## beta-MoGe2 in I4/mmm
r2SCAN meta-GGA results
Im ε_inter at ħω = 0.5 eV: 3.3
Im ε_inter at ħω = 0.75 eV: 4.0
Im ε_inter at ħω = 1 eV: 5.4
Im ε_inter at ħω = 1.25 eV: 7.6
Im ε_inter at ħω = 1.5 eV: 7.0
Im ε_inter at ħω = 2 eV: 32

## Zn9Pd6Ca2 in P6/mmm
r2SCAN meta-GGA results
Im ε_inter at ħω = 3 eV: 6.4
Im ε_inter at ħω = 5 eV: 4.8

## La4IrSe2S in P2/m
r²SCAN+rVV10 results
Im ε_inter at ħω = 0.5 eV: 33
Im ε_inter at ħω = 0.75 eV: 18
Im ε_inter at ħω = 1 eV: 8.8
Im ε_inter at ħω = 1.25 eV: 5.7
Im ε_inter at ħω = 1.5 eV: 4.9
Im ε_inter at ħω = 2 eV: 3.3

## In2ZnCu8 in Immm
r2SCAN meta-GGA results
Im ε_inter at ħω = 3 eV: 7.6
Im ε_inter at ħω = 5 eV: 6.0

## SnZn2AuSr in I4mm
r2SCAN meta-GGA results
Im ε_inter at ħω = 3 eV: 12
Im ε_inter at ħω = 5 eV: 4.9

## Pt2MnMg in P4/mmm
r2SCAN meta-GGA results
Im ε_inter at ħω = 0.5 eV: 51
Im ε_inter at ħω = 0.75 eV: 52
Im ε_inter at ħω = 1 eV: 43
Im ε_inter at ħω = 1.25 eV: 28
Im ε_inter at ħω = 1.5 eV: 22
Im ε_inter at ħω = 2 eV: 16

## SnGa3Pt4Ca2 in P-4m2
r2SCAN meta-GGA results
Im ε_inter at ħω = 0.5 eV: 89
Im ε_inter at ħω = 0.75 eV: 51
Im ε_inter at ħω = 1 eV: 43
Im ε_inter at ħω = 1.25 eV: 38
Im ε_inter at ħω = 1.5 eV: 29
Im ε_inter at ħω = 2 eV: 17

## ZnAu4Mg2Ca in R-3m
r2SCAN meta-GGA results
Im ε_inter at ħω = 0.5 eV: 64
Im ε_inter at ħω = 0.75 eV: 48
Im ε_inter at ħω = 1 eV: 45
Im ε_inter at ħω = 1.25 eV: 42
Im ε_inter at ħω = 1.5 eV: 29
Im ε_inter at ħω = 2 eV: 16

## potassium (K) in Im-3m
r2SCAN meta-GGA results
Im ε_inter at ħω = 0.5 eV: 0.00
Im ε_inter at ħω = 0.75 eV: 0.00
Im ε_inter at ħω = 1 eV: 0.00
Im ε_inter at ħω = 1.25 eV: 0.01
Im ε_inter at ħω = 1.5 eV: 0.02
Im ε_inter at ħω = 2 eV: 0.04

## Zn9Ag2Y3 in Immm
r2SCAN meta-GGA results
Im ε_inter at ħω = 3 eV: 8.8
Im ε_inter at ħω = 5 eV: 6.9

## Zr2HfP2 in P4/mbm
r2SCAN meta-GGA results
Im ε_inter at ħω = 0.5 eV: 62
Im ε_inter at ħω = 0.75 eV: 51
Im ε_inter at ħω = 1 eV: 46
Im ε_inter at ħω = 1.25 eV: 36
Im ε_inter at ħω = 1.5 eV: 26
Im ε_inter at ħω = 2 eV: 15

## AuLa4 in I4/m
r2SCAN meta-GGA results
Im ε_inter at ħω = 0.5 eV: 78
Im ε_inter at ħω = 0.75 eV: 54
Im ε_inter at ħω = 1 eV: 41
Im ε_inter at ħω = 1.25 eV: 37
Im ε_inter at ħω = 1.5 eV: 34
Im ε_inter at ħω = 2 eV: 21